{"compound": "monoclinic Ta4Nb4HfTiC10", "space_group": "P2/m, #10", "method": "TPSS", "remark": "doubtful: it includes the strain energy of another functional's geometry", "Ta2Nb2TiC5–Ta2Nb2HfC5 mixing energy (R-3m endmembers as reference) [meV per atom]": 3.441}